Calculated properties

Formula & Symmetry & Case & Theory & Remark & Result \\
\hline
Ir (iridium) & Fm-3m & Cl at a vacancy trap site, exposed to Cl2 gas at 1 bar, equilibrium vacancy population, compound formation suppressed & r²SCAN & not checked against measurements & log10 of the solubility in Cl atoms per host atom (100 °C) -63.2; log10 of the solubility in Cl atoms per host atom (400 °C) -36.5; log10 of the solubility in Cl atoms per host atom (800 °C) -24.1 \\
Ca/Si co-substituted wurtzite Al0.67Sc0.33N with cation-site fractions of 2.08% Ca and 2.08% Si & - & fully relaxed, single Al30Sc16SiCaN48 SQS, single domain & r²SCAN & not checked against measurements & piezoelectric constant e33 2.43 C/m²; piezoelectric constant e31 -0.66 C/m²; piezoelectric constant e15 -0.25 C/m²; piezoelectric constant e31,f of a clamped film -2.16 C/m² \\
Si(100)-(2×1), with one Cl on each dimer atom & - & etch step (*Si)2(*SiCl)Si• + SF6(g) → (*Si)2(*SiCl)SiF + SF5(g) (the dangling bond taking F from SF6), 1.18 nm² cell & r2SCAN+rVV10 & - & length of the new Si-F bond in the product 1.60 Å \\
amorphous InGaZnO4 (cooled at 3 K/ps) & - & In atom (neighbours O at 2.12, 2.12, 2.19 and 2.20 Å; H at 1.81 Å; nearest metal Zn at 3.21 Å; 1.81 Å from the defect) at an O vacancy holding two H (charge 0; as two H on metals; the missing O was bonded to 3 Ga; nearest metals Ga at 1.6 Å, Ga at 2.1 Å, Ga at 2.8 Å, Ga at 2.9 Å and Zn at 3.3 Å) & HSE06 on r2SCAN geometries & such values missed their lab check, which had only other elements; a learned potential made the glass; includes a lasting rearrangement of the glass & quadrupole coupling C_Q of ¹¹⁵In 226 MHz; field-gradient asymmetry η 0.75 \\
amorphous In-Ga-Zn oxide (In:Ga:Zn = 10:1:1) & - & O atom (neighbours In at 2.11 Å (which has 4 O), In at 2.14 Å (6 O), In at 2.20 Å (5 O), In at 2.21 Å (6 O); 2.64 Å from the defect) at an O vacancy (charge +1; the missing O was bonded to 4 In; nearest metals In at 2.2 Å, In at 2.2 Å, In at 2.3 Å, In at 2.3 Å and In at 3.4 Å) & LAK on r2SCAN geometries & a learned potential made the glass; it may ionize in a larger cell; this form is never the stable one in HSE06 & net s spin on the atom (in its PAW sphere) 0.007 electrons; net p spin on the atom (in its PAW sphere) 0.043 electrons \\
a-InGaZnO (In:Ga:Zn = 4:2:3) & - & In atom (bonded to 5 O; 3.70 Å from the defect) at interstitial H (charge -1; as a hydroxyl; nearest metals Ga at 2.3 Å, Zn at 2.5 Å, Zn at 2.5 Å, Zn at 2.5 Å and Ga at 2.6 Å) & LAK on r2SCAN geometries & such values missed their lab check, which had only other elements; a learned potential made the glass; it may ionize in a larger cell; metals trap two of the electrons, and in HSE06 such forms are almost never as stable as charge +1 & quadrupole coupling C_Q of ¹¹⁵In -231 MHz \\
Mo(NH2)(PF3)/β-Mo2N(001) (mixed Mo/N termination) & - & - & RPBE//rev-vdW-DF2 & the same calculation in rev-vdW-DF2 missed its lab check; some starts fell apart, so it may be short-lived & formation energy (against Mo(s), HF(g), PH3(g), NH3(g) and H2(g)) -0.86 eV \\
Al substituting for Cu at the coincidence interface of Al-terminated θ-CuAl2(001) with O-terminated α-quartz SiO2(0001) & - & substituting for Cu 2.2 Å from the interface plane, one antisite atom per 1.08 nm², matched at 3:5 surface cells, rotated by 15°, SiO2 strained by 3.5% and -0.4% & r²SCAN & not checked against measurements; an idealized interface, with no sites tried inside the SiO2; the partner has distorted & segregation energy from a substitutional site in bulk CuAl2 (negative if bound) 0.54 eV \\
baddeleyite-type hafnium oxide & - & La–H defect pair (La_{Hf}–H_{i}), q = +1, S = 1/2, approximately C1 symmetry & r2SCAN on HSE06 geometries & - & net spin on all the H atoms 0.00 electrons; net spin on all the Hf atoms -0.03 electrons; net spin on all the La atoms 0.03 electrons; net spin on all the O atoms 1.00 electrons \\
the gas-phase ligand exchange WCl6 + Al(C2H5)3 → W(C2H5)Cl5 + Al(C2H5)2Cl & - & - & CCSD(T)//ωB97X-D3(BJ) & not checked against measurements & reaction enthalpy at 298 K -90.7 kJ/mol \\
tBuOH adsorbed on α-cristobalite SiO2(101) with 2.4 OSiMe3 and 2.4 OH per nm² & - & molecular adsorption, coverage 0.61 nm⁻² & r2SCAN+rVV10 & distant slab atoms move, so it may depend on the cell's size; one of several forms of this termination & shortest hydrogen bond (O-H···O, from the surface's H to the acceptor) 1.82 Å; largest change in C-O bond length on adsorption 0.013 Å \\
bare W(110) & - & reaction AlMe2(OiPr) → AlC4H10O* + CH3* (AlMe2(OiPr) = isopropoxodimethylaluminium) at a full inhibitor layer of aniline (bound by aniline → C6H6N* + ½ H2; 2.0 per nm²), less one molecule per cell,, 1.48 nm² cell & r2SCAN+rVV10 & not checked against measurements; from a constrained structure, not a true saddle & transition-state energy (relative to the separated reactants) -2.92 eV; shift of the transition-state energy by the inhibitor (inhibited less uninhibited surface, each at its best site) 0.06 eV \\
MoO2Cl adsorbed on Mo(110) precovered with 16.9 Si per nm² & - & 1.12 nm² cell & rev-vdW-DF2 & this method missed its lab check on clean surfaces & adsorption energy (negative if bound) -3.75 eV \\
Rh (rhodium) & Fm-3m & Hf substituting for Rh at an intrinsic stacking fault (ISF) on (111) & r²SCAN & this method missed its lab check & change in the fault energy per 1% of sites (estimated for a dilute random solution) -18.1 mJ/m² \\
Si dangling bond with three Si back-bonds near the SiO2/Si0.75Ge0.25(001) interface, the Si0.75Ge0.25 strained to Si & - & 0.8 Å into the Si0.75Ge0.25 from interface 2, total charge 0, reaction: Si-H → bare Si + H in a nearby bond & HSE06 + transition-state theory with a kT/h prefactor & one path at one site in one model; more than one step, with one saddle converged; this method missed its lab check & log10 of the zero-point-corrected forward rate per second (at 125 °C) -17.4; log10 of the zero-point-corrected forward rate per second (at 400 °C) -4.8 \\
a-Si3N4 slab terminated by NH2 (4.3 nm⁻²) and NH (4.3 nm⁻²) & - & (benzene)(1,3-cyclohexadiene)ruthenium adsorbed on a full inhibitor layer of acetylacetone (enol) (bound by Hacac + NH2* → C5H7O2* + NH3; 3.4 per nm²), supercell area 1.16 nm², p_gas = 10 Pa & transition-state theory on rev-vdW-DF2//r2SCAN+rVV10 & not checked against measurements; one patch of a glass that a learned potential made; the slab has a lower form; with estimated vibrations & log10 of the equilibrium fractional coverage by the intact molecule, ignoring reactions (250 °C) -9.7 \\
bond breaking in a free CuF molecule to give neutral Cu and F atoms & - & - & r2SCAN-D4//ωB97X-D3(BJ) & not checked against measurements & bond dissociation energy at 0 K 4.19 eV \\
the gas-phase reaction Ru(EtCp)Et(CO)2 + NH3 → Ru(EtCp)(NH2)(CO)2 + C2H6 & - & - & transition-state theory on ωB97M-V//PBE0-D3(BJ) & not checked against measurements; the barrier from the reactants' complex may be much higher & log10 of the rate per molecule in s⁻¹ under 100 Pa of the co-reactant (200 °C) -25.0; log10 of the rate per molecule in s⁻¹ under 100 Pa of the co-reactant (300 °C) -20.1; log10 of the rate per molecule in s⁻¹ under 100 Pa of the co-reactant (400 °C) -16.7 \\
adsorbate-free Ru (0001) facet & - & Al atom (bonded to 3 C, and to 3 Ru of the surface) of intact adsorbed AlMe3, 0.99 nm⁻² coverage & r2SCAN ΔSCF on r2SCAN+rVV10 geometries & its lab check passed, but had no case like this; its calibration, in a metal, may not carry over; at best metastable, as a reacted form is lower & core-level Al 2p3/2 binding energy (from the Fermi level, calibrated to one measured line) 72.62 eV \\
gas-phase reaction e + (SiH3)2O → SiH3 + SiH3O⁺ + 2e with rearrangement of the cation & - & - & PBE0-D3(BJ)//ωB97X-D3(BJ) & not checked against measurements & thermochemical threshold energy at 0 K 11.49 eV \\
amorphous ZrO2 & - & reaction Zr-O + H2 → Zr-H + H-O of one molecule with one Zr-O bond, at one 2.02 Å bond picked as typical, with the attacked Zr bonded to 7 O, and the leaving O to 3 Zr at angles of 107° and 145° to the bond & r2SCAN on r2SCAN+rVV10 geometries & barely checked against measurements; a learned potential made the glass; other bonds change too; probably about 0.2 eV too low, to judge by coupled cluster on molecules; the search is unsure in glasses with a metal; includes the molecule's move from another atom, where it may react more easily; the attacked bond doesn't fully break & activation barrier (from the molecule's lowest state beside the bond) 1.46 eV \\
tetragonal PbTiO3 & P4mm & F on O's site, on the 1b site with 1 Ti neighbours at a mean 1.76 Å & r²SCAN & - & Bader charge of the F atom (defect charge +1) -0.78 e \\
a-InGaZnO (In:Ga:Zn = 2:1:1) & - & Zn atom (bonded to 4 O; 3.50 Å from the defect) at an O vacancy (charge +2; the missing O was bonded to 2 In, 1 Ga and 1 Zn; nearest metals Zn at 2.2 Å, Ga at 2.4 Å, In at 2.4 Å, In at 2.6 Å and Zn at 3.5 Å) & HSE06 on r2SCAN geometries & such values missed their lab check; a learned potential made the glass & quadrupole coupling C_Q of ⁶⁷Zn 20.3 MHz \\
4H-silicon carbide & P63mc & O on the C site (O_{C}), 4H, hexagonal carbon site, +1 charge state with 1 unpaired electron, electron-phonon scattering neglected, isotropic average & r2SCAN + T-matrix and Boltzmann transport & this method missed its lab check on dopants that give free carriers; the defect's scattering is probably a little low; leaves out scattering by the defect's spin or reorientation & lattice thermal conductivity at 300 K (1e17 defects/cm³) 428 W/(m K); lattice thermal conductivity at 300 K (1e18 defects/cm³) 419 W/(m K); lattice thermal conductivity at 300 K (1e19 defects/cm³) 361 W/(m K); lattice thermal conductivity at 300 K (1e20 defects/cm³) 210 W/(m K) \\